Computed values

[r2SCAN+rVV10] dimerized Si(100) (2×1) with a monolayer of F, one on each dimer atom, F atom (in F4S, which has no bond to the surface; bonded to S; F-S 1.55 Å; one of 2 alike) of reacted SF6 (split into F4S (with no bond to the surface) and 2 × F (on Si)), coverage 0.85 per nm² (remark: other products may be lower): height z (z = 0 at the top heavy atom of the adsorbate-free surface) = 1.6 angstrom
[PBE0-D3(BJ)//ωB97X-D3(BJ)] electron-attachment-induced NiPr2 loss from gas-phase PH2(NiPr2) giving PH2⁻ (remark: not checked against measurements): thermochemical threshold at 0 K = 1.47 eV
[DFT (PBEsol)] α-cristobalite SiO2(101) with 4.9 single silanols per nm², band of the O-H stretch of hydrogen-bonded OH bonded to Si (one mode per cell) at the reacting site after the step O-HfBr3* + NH3 → O-HfBr2(NH2)* + HBr (earlier: HfBr4 binds at O-H and loses Br as HBr), 1.6 nm² cell (remark: another conformer than in r2SCAN+rVV10; the product may have lower forms): mean bond distance of the stretching bonds = 1.024 angstrom
[DFT-LDA] GaN in the NaCl (B1) structure containing 16.7% beryllium and 16.7% zirconium on the metal sites, stress-free, one quasi-random Ga32Be8Zr8N48 cell (remark: not checked against measurements): a-axis lattice constant = 4.280 angstrom